Calculated properties

Calculations on MgAs2O6 (#113) with SevenNet-0 (machine-learned potential) yield a Voigt–Reuss–Hill shear modulus of 78.39 GPa, a VRH-averaged elastic modulus E of 199.0 GPa, an elastic modulus C11 of 178.0 GPa, an elastic modulus C12 of 105.8 GPa, an elastic modulus C13 of 109.1 GPa and an elastic modulus C33 of 342.9 GPa.
With optPBE-vdW, we obtain for SrMnIrAs2 (F222) (-0.8% uniaxial strain along [001]) a density of states N(E) averaged over approximately EF ± 0.4 eV of 0.541 states/eV per atom, a largest local magnetic moment (spin contribution) of 2.682 μB, a strain energy per atom of 0.222 meV/atom and a stress along the uniaxial loading direction (positive for tension) of -0.320 GPa.
Calculations on the V-Ni-Zn compound V2Ni3Zn (#123) with LDA yield a computed bandgap energy of 0.00 eV.
With r²SCAN+D3(BJ), we obtain for WSeTe (#1) (remark: doubtful: it includes the strain energy of another functional's geometry) a ΔHf of -0.30 eV/atom.